Relaxed structures from a DFT study of HI adsorbed on Mo(110) precovered with 1.7 C6H6 per nm²

They can include metastable forms and reference structures, such as a clean host or a free molecule. Learned potentials proposed many of the starting structures, and made any amorphous part.

A slab (C18H19IMo100), relaxed in rev-vdW-DF2 with the first 50 atoms held:
138
Lattice="13.6343 0 0 -4.5448 12.8545 0 0 0 22.5" pbc="T T F"
Mo 0 0 6
Mo 2.727 0 6
Mo 5.454 0 6
Mo 8.181 0 6
Mo 10.907 0 6
Mo -0.909 2.571 6
Mo 1.818 2.571 6
Mo 4.545 2.571 6
Mo 7.272 2.571 6
Mo 9.998 2.571 6
Mo -1.818 5.142 6
Mo 0.909 5.142 6
Mo 3.636 5.142 6
Mo 6.363 5.142 6
Mo 9.089 5.142 6
Mo -2.727 7.713 6
Mo 0 7.713 6
Mo 2.727 7.713 6
Mo 5.454 7.713 6
Mo 8.181 7.713 6
Mo -3.636 10.284 6
Mo -0.909 10.284 6
Mo 1.818 10.284 6
Mo 4.545 10.284 6
Mo 7.272 10.284 6
Mo 0.909 1.286 8.226
Mo 3.636 1.286 8.226
Mo 6.363 1.286 8.226
Mo 9.089 1.286 8.226
Mo 11.816 1.286 8.226
Mo 0 3.856 8.226
Mo 2.727 3.856 8.226
Mo 5.454 3.856 8.226
Mo 8.181 3.856 8.226
Mo 10.907 3.856 8.226
Mo -0.909 6.427 8.226
Mo 1.818 6.427 8.226
Mo 4.545 6.427 8.226
Mo 7.272 6.427 8.226
Mo 9.999 6.427 8.226
Mo -1.818 8.998 8.226
Mo 0.909 8.998 8.226
Mo 3.636 8.998 8.226
Mo 6.363 8.998 8.226
Mo 9.089 8.998 8.226
Mo -2.727 11.569 8.226
Mo 0 11.569 8.226
Mo 2.727 11.569 8.226
Mo 5.454 11.569 8.226
Mo 8.181 11.569 8.226
Mo -0.906 2.564 10.435
Mo 1.802 2.583 10.443
Mo 7.271 2.569 10.426
Mo 0.909 5.136 10.443
Mo 9.095 5.146 10.441
Mo -2.723 7.722 10.434
Mo 2.739 7.718 10.432
Mo -0.917 10.278 10.444
Mo 7.255 10.277 10.439
Mo 0.914 12.85 10.437
Mo 0.013 0.002 10.471
Mo 8.177 0.019 10.461
Mo 4.539 2.58 10.482
Mo 9.992 2.569 10.473
Mo -1.816 5.14 10.48
Mo 6.372 5.119 10.457
Mo 3.626 5.159 10.454
Mo 0.016 7.707 10.47
Mo 5.476 7.694 10.468
Mo 8.201 7.708 10.463
Mo 1.798 10.286 10.459
Mo 4.524 10.292 10.46
Mo 9.985 10.291 10.48
Mo 6.376 12.846 10.454
Mo -1.803 12.851 10.463
Mo 9.122 1.25 12.581
Mo 0.914 1.298 12.57
Mo 3.608 1.3 12.578
Mo 11.816 1.297 12.597
Mo 10.943 3.807 12.593
Mo 5.458 3.873 12.568
Mo 4.535 6.429 12.586
Mo -0.938 6.482 12.591
Mo -1.813 8.988 12.57
Mo 0.941 9.006 12.582
Mo 3.642 8.989 12.564
Mo 6.349 9.018 12.579
Mo 9.063 8.982 12.566
Mo -2.703 11.512 12.628
Mo 5.489 11.556 12.595
Mo 6.387 1.258 12.665
Mo 2.756 3.837 12.747
Mo 0.024 3.868 12.701
Mo 8.178 3.866 12.666
Mo 1.818 6.428 12.684
Mo 7.242 6.44 12.743
Mo 9.996 6.414 12.7
Mo 2.761 11.548 12.744
Mo 0.015 11.575 12.693
Mo 8.144 11.589 12.659
C 4.76 0.469 14.607
C 9.742 4.611 14.617
C 0.289 5.731 14.621
C 7.287 4.842 14.831
C 2.746 5.507 14.827
C 7.217 0.268 14.866
H 3.871 1.09 14.86
C 6.056 1.111 14.851
C 1.289 3.482 14.911
C 8.441 3.986 14.854
H 10.61 3.966 14.877
C 2.623 4.054 14.932
C 0.115 4.3 14.885
C 9.915 6.038 14.889
C 7.412 6.29 14.928
H -0.583 6.374 14.874
C 1.585 6.35 14.874
C 8.746 6.864 14.891
C 1.235 11.083 14.861
C 2.562 11.676 14.934
C 0.055 11.897 14.879
H 3.702 5.944 15.148
I -4.121 11.923 15.076
H 8.168 0.696 15.205
H 6.327 4.417 15.157
H 8.849 7.899 15.239
H 1.141 10.042 15.197
H 6.093 2.086 15.341
H 1.187 2.451 15.265
H 8.388 3.01 15.34
H 1.648 7.34 15.329
H -0.859 11.522 15.342
H 3.417 3.501 15.441
H -0.788 3.941 15.381
H 10.823 6.399 15.373
H 6.615 6.856 15.416
H 3.367 11.112 15.407
H 9.614 10.432 16.062

A slab (C18H19IMo100), relaxed in rev-vdW-DF2 with the first 50 atoms held:
138
Lattice="13.6343 0 0 -4.5448 12.8545 0 0 0 22.5" pbc="T T F"
Mo 0 0 6
Mo 2.727 0 6
Mo 5.454 0 6
Mo 8.181 0 6
Mo 10.907 0 6
Mo -0.909 2.571 6
Mo 1.818 2.571 6
Mo 4.545 2.571 6
Mo 7.272 2.571 6
Mo 9.998 2.571 6
Mo -1.818 5.142 6
Mo 0.909 5.142 6
Mo 3.636 5.142 6
Mo 6.363 5.142 6
Mo 9.089 5.142 6
Mo -2.727 7.713 6
Mo 0 7.713 6
Mo 2.727 7.713 6
Mo 5.454 7.713 6
Mo 8.181 7.713 6
Mo -3.636 10.284 6
Mo -0.909 10.284 6
Mo 1.818 10.284 6
Mo 4.545 10.284 6
Mo 7.272 10.284 6
Mo 0.909 1.286 8.226
Mo 3.636 1.286 8.226
Mo 6.363 1.286 8.226
Mo 9.089 1.286 8.226
Mo 11.816 1.286 8.226
Mo 0 3.856 8.226
Mo 2.727 3.856 8.226
Mo 5.454 3.856 8.226
Mo 8.181 3.856 8.226
Mo 10.907 3.856 8.226
Mo -0.909 6.427 8.226
Mo 1.818 6.427 8.226
Mo 4.545 6.427 8.226
Mo 7.272 6.427 8.226
Mo 9.999 6.427 8.226
Mo -1.818 8.998 8.226
Mo 0.909 8.998 8.226
Mo 3.636 8.998 8.226
Mo 6.363 8.998 8.226
Mo 9.089 8.998 8.226
Mo -2.727 11.569 8.226
Mo 0 11.569 8.226
Mo 2.727 11.569 8.226
Mo 5.454 11.569 8.226
Mo 8.181 11.569 8.226
Mo 5.472 0.006 10.449
Mo -0.908 2.565 10.427
Mo 6.37 5.134 10.443
Mo -2.721 7.695 10.446
Mo 2.716 7.737 10.449
Mo 8.198 7.719 10.446
Mo -0.903 10.274 10.437
Mo 4.547 10.269 10.441
Mo 6.37 12.849 10.439
Mo 13.625 0.017 10.453
Mo 1.82 2.557 10.463
Mo 4.536 2.567 10.46
Mo 7.253 2.572 10.451
Mo 9.991 2.574 10.473
Mo -1.81 5.137 10.462
Mo 0.919 5.135 10.455
Mo 3.64 5.136 10.479
Mo 9.085 5.156 10.454
Mo -0.008 7.71 10.461
Mo 5.472 7.701 10.469
Mo 1.812 10.3 10.464
Mo 7.259 10.283 10.458
Mo 9.994 10.286 10.475
Mo -1.802 12.846 10.46
Mo 3.648 12.839 10.469
Mo 0.931 1.272 12.589
Mo 3.641 1.298 12.587
Mo 6.373 1.271 12.577
Mo 9.06 1.284 12.58
Mo -0.029 3.833 12.562
Mo 2.752 3.814 12.649
Mo 10.937 3.851 12.573
Mo -0.911 6.404 12.589
Mo 1.823 6.415 12.627
Mo 10.014 6.414 12.591
Mo 4.531 6.467 12.584
Mo 3.664 8.998 12.566
Mo 6.395 8.999 12.589
Mo 9.101 8.976 12.562
Mo 2.742 11.538 12.589
Mo -2.736 11.597 12.583
Mo 11.832 1.26 12.687
Mo 8.23 3.831 12.745
Mo 5.492 3.864 12.694
Mo 7.283 6.419 12.684
Mo -1.791 8.98 12.687
Mo 0.941 8.971 12.738
Mo 8.213 11.544 12.748
Mo 0.006 11.56 12.683
Mo 5.47 11.567 12.69
C 10.198 0.452 14.62
C 5.729 5.665 14.62
C -1.571 10.809 14.61
C 8.19 5.463 14.84
C 0.881 10.593 14.85
C 6.672 11.062 14.849
C 12.652 0.25 14.892
H 9.307 1.071 14.869
C 11.491 1.086 14.877
C 6.754 3.423 14.877
C 8.082 4.012 14.928
C 5.573 4.233 14.877
H 4.848 6.29 14.89
C 7.022 6.297 14.872
C -0.569 8.561 14.894
C 0.761 9.143 14.929
C -1.743 9.379 14.872
H -2.45 11.446 14.861
C -0.279 11.435 14.874
C 8.002 11.655 14.937
C 5.492 11.878 14.878
I 1.71 5.023 15.064
H -0.037 0.69 15.23
H 6.661 2.384 15.216
H 9.142 5.902 15.168
H -0.668 7.526 15.241
H 6.578 10.02 15.183
H 1.835 11.025 15.18
H 11.536 2.079 15.327
H 7.07 7.283 15.336
H -2.661 9.015 15.34
H 4.581 11.502 15.346
H -0.229 12.424 15.334
H 8.882 3.463 15.43
H 4.67 3.864 15.367
H 1.567 8.575 15.399
H 8.79 11.09 15.439
H 3.061 5.382 16.231

A slab (C18H19IMo100), relaxed in rev-vdW-DF2 with the first 50 atoms held:
138
Lattice="13.6343 0 0 -4.5448 12.8545 0 0 0 22.5" pbc="T T F"
Mo 0 0 6
Mo 2.727 0 6
Mo 5.454 0 6
Mo 8.181 0 6
Mo 10.907 0 6
Mo -0.909 2.571 6
Mo 1.818 2.571 6
Mo 4.545 2.571 6
Mo 7.272 2.571 6
Mo 9.998 2.571 6
Mo -1.818 5.142 6
Mo 0.909 5.142 6
Mo 3.636 5.142 6
Mo 6.363 5.142 6
Mo 9.089 5.142 6
Mo -2.727 7.713 6
Mo 0 7.713 6
Mo 2.727 7.713 6
Mo 5.454 7.713 6
Mo 8.181 7.713 6
Mo -3.636 10.284 6
Mo -0.909 10.284 6
Mo 1.818 10.284 6
Mo 4.545 10.284 6
Mo 7.272 10.284 6
Mo 0.909 1.286 8.226
Mo 3.636 1.286 8.226
Mo 6.363 1.286 8.226
Mo 9.089 1.286 8.226
Mo 11.816 1.286 8.226
Mo 0 3.856 8.226
Mo 2.727 3.856 8.226
Mo 5.454 3.856 8.226
Mo 8.181 3.856 8.226
Mo 10.907 3.856 8.226
Mo -0.909 6.427 8.226
Mo 1.818 6.427 8.226
Mo 4.545 6.427 8.226
Mo 7.272 6.427 8.226
Mo 9.999 6.427 8.226
Mo -1.818 8.998 8.226
Mo 0.909 8.998 8.226
Mo 3.636 8.998 8.226
Mo 6.363 8.998 8.226
Mo 9.089 8.998 8.226
Mo -2.727 11.569 8.226
Mo 0 11.569 8.226
Mo 2.727 11.569 8.226
Mo 5.454 11.569 8.226
Mo 8.181 11.569 8.226
Mo 10.921 0 10.438
Mo 7.276 2.547 10.447
Mo 12.703 2.579 10.449
Mo 9.098 5.139 10.436
Mo -2.708 7.713 10.447
Mo 2.73 7.718 10.425
Mo 4.552 10.279 10.44
Mo 9.997 10.266 10.447
Mo -1.809 12.849 10.447
Mo 5.445 0.018 10.451
Mo 1.825 2.552 10.465
Mo 4.548 2.578 10.451
Mo 9.983 2.571 10.464
Mo 0.916 5.133 10.454
Mo 3.639 5.144 10.468
Mo 6.378 5.127 10.455
Mo 11.81 5.155 10.459
Mo 0.015 7.703 10.469
Mo 5.434 7.716 10.454
Mo 8.178 7.716 10.476
Mo -0.924 10.281 10.455
Mo 1.812 10.289 10.474
Mo 7.268 10.296 10.459
Mo -4.528 12.843 10.471
Mo 3.655 12.846 10.468
Mo 0.867 1.311 12.606
Mo 6.382 1.28 12.578
Mo 9.128 1.278 12.591
Mo 11.831 1.263 12.568
Mo 0 3.835 12.571
Mo 2.785 3.848 12.626
Mo 5.456 3.85 12.578
Mo -0.901 6.4 12.601
Mo 1.806 6.443 12.624
Mo 4.582 6.413 12.569
Mo 7.245 6.427 12.584
Mo -1.8 8.981 12.585
Mo 0.919 8.968 12.572
Mo 9.112 8.997 12.564
Mo 8.196 11.55 12.586
Mo 2.711 11.597 12.579
Mo 3.636 1.259 12.695
Mo 10.939 3.836 12.75
Mo 8.191 3.85 12.686
Mo 10.018 6.407 12.686
Mo 3.662 8.993 12.678
Mo 0.038 11.534 12.746
Mo -2.709 11.566 12.686
Mo 5.46 11.55 12.693
Mo 6.4 8.981 12.751
C 2.044 0.469 14.618
C 8.361 5.594 14.608
C 3.864 10.788 14.612
C 4.495 0.249 14.882
H 1.158 1.097 14.873
C 3.339 1.093 14.883
C 9.389 3.359 14.869
C 10.711 3.96 14.943
C 8.205 4.167 14.877
C 10.815 5.407 14.892
H 7.464 6.207 14.854
C 9.649 6.239 14.871
C 4.861 8.539 14.888
C 6.194 9.118 14.942
C 3.69 9.359 14.87
C 6.316 10.568 14.868
C -1.496 11.071 14.861
H 2.984 11.426 14.854
C 5.157 11.412 14.88
C -0.166 11.656 14.936
C -2.671 11.893 14.873
I 1.89 5.05 15.055
H 5.447 0.682 15.214
H 9.301 2.317 15.202
H -1.875 5.848 15.234
H 4.759 7.5 15.227
H -1.593 10.029 15.192
H 7.266 11 15.206
H 3.388 2.083 15.339
H 7.287 3.791 15.333
H 9.682 7.226 15.335
H 2.765 8.989 15.317
H -3.586 11.524 15.339
H 5.208 12.397 15.347
H 11.52 3.394 15.409
H 6.987 8.556 15.441
H 0.624 11.084 15.427
H 3.343 5.497 16.039
